Computed values

According to PBEsol, Pb6S2SeTe3 (#12) has a Debye temperature Θ_D from the average sound velocity of 199.4 K.
According to PET-OMAD-S (machine-learned potential), K4Ag2SbBi (Amm2) has a Debye temperature Θ_D from the average sound velocity of 155.8 K.
According to r2SCAN, W5Al (#12) has a Debye temperature Θ_D from the average sound velocity of 371.0 K.
At the HISS level, Sc4CSe3 (Cmmm) shows a Debye temperature Θ_D from the average sound velocity of 478.8 K.
At the PBEsol level, Rb2AgAuH6 (#139) shows a Debye temperature Θ_D from the average sound velocity of 200.0 K.
According to PET-OMat-S (machine-learned potential), ZrMn6AlInSn4 (#187) has a Debye temperature Θ_D from the average sound velocity of 370.4 K.
According to PBEsol, Sc2GeSe (#123) has a Debye temperature Θ_D from the average sound velocity of 372.9 K.
At the SevenNet-l3i5 (machine-learned potential) level, Ni3Ag5 (#65) shows a Debye temperature Θ_D from the average sound velocity of 264.1 K.
According to PBEsol, Ag3TeSe4 (#31) has a Debye temperature Θ_D from the average sound velocity of 97.68 K.
According to MACE-MPA-0 (machine-learned potential), KRb4AuO2Te (#123) has a Debye temperature Θ_D from the average sound velocity of 167.8 K.
At the PBEsol level, Zr2TiC2 (#12) shows a Debye temperature Θ_D from the average sound velocity of 609.9 K.
At the PBEsol level, Ni2Al5 (#15) shows a Debye temperature Θ_D from the average sound velocity of 488.2 K.
At the PBEsol level, TaV5C6 (#12) shows a Debye temperature Θ_D from the average sound velocity of 844.8 K.
At the r2SCAN level, Hg6TeSSe4 (#8) shows a Debye temperature Θ_D from the average sound velocity of 141.4 K.
At the SevenNet-0 (machine-learned potential) level, MgZnSi2As4 (#40) shows a Debye temperature Θ_D from the average sound velocity of 218.1 K.
According to SevenNet-l3i5 (machine-learned potential), Ag5AuIn4Sb4 (#2) has a Debye temperature Θ_D from the average sound velocity of 121.2 K.
At the PBEsol level, Ca2Zn3In (Cm) shows a Debye temperature Θ_D from the average sound velocity of 286.5 K.
At the PBEsol level, Ta5NbMo6 (Immm) shows a Debye temperature Θ_D from the average sound velocity of 342.7 K.
At the PBEsol level, ScHfAg (#62) shows a Debye temperature Θ_D from the average sound velocity of 242.0 K.
According to PBEsol, PdAuAg4 (#12) has a Debye temperature Θ_D from the average sound velocity of 237.4 K.
According to PBEsol, HfW2TiO8 (#44) has a Debye temperature Θ_D from the average sound velocity of 488.4 K.
At the PBEsol level, Pd2CuIn (#139) shows a Debye temperature Θ_D from the average sound velocity of 301.0 K.
At the PBEsol level, BaIrGa2 (#166) shows a Debye temperature Θ_D from the average sound velocity of 220.8 K.
At the PET-OMat-S (machine-learned potential) level, In5GeSe3S (#8) shows a Debye temperature Θ_D from the average sound velocity of 207.0 K.
At the r2SCAN level, TiTaNi2Al4 (#25) shows a Debye temperature Θ_D from the average sound velocity of 409.4 K.
According to HSE06, Nb2Al3Pt3 (#59) has a Debye temperature Θ_D from the average sound velocity of 365.2 K.
At the PBEsol level, CsRbV2N4 (#216) shows a Debye temperature Θ_D from the average sound velocity of 388.7 K.
At the PET-OMAD-S+D3(BJ) (machine-learned potential) level, Ge5C3 (I-42m) shows a Debye temperature Θ_D from the average sound velocity of 565.0 K.
According to PBEsol, SrPb3O4 (Pm-3m) has a Debye temperature Θ_D from the average sound velocity of 279.1 K.
At the PBEsol level, In2Ga3AsSb4 (#44) shows a Debye temperature Θ_D from the average sound velocity of 231.2 K.
At the PBEsol level, HfTiSi4 (#51) shows a Debye temperature Θ_D from the average sound velocity of 552.9 K.
At the MACE-MPA-0 (machine-learned potential) level, Fe2Co3Ga (#12) shows a Debye temperature Θ_D from the average sound velocity of 422.2 K.